Computed values

According to r²SCAN+rVV10, Er5Sb3 (No. 62) has a resistivity times mean free path along worst axis of 57.3 ×10⁻¹⁶ Ω m².
According to r2SCAN meta-GGA, NaIn5S8 (F-43m) has a mean electron effective mass of 0.14 m_e.
According to r2SCAN meta-GGA, NaMnVS3 (P-1) has a net magnetic moment of 0.00 μB/atom.
According to r2SCAN meta-GGA, GaPt6Ni2 (No. 12) (remark: metallic, and in good metals electrons carry most of the heat) has a bulk over shear modulus of 2.88, a longitudinal sound speed of 4.34 km/s, a transverse sound speed of 2.11 km/s, a mean sound speed of 2.37 km/s, a Debye temperature of 291 K and a minimum lattice thermal conductivity of 0.81 W/(m K).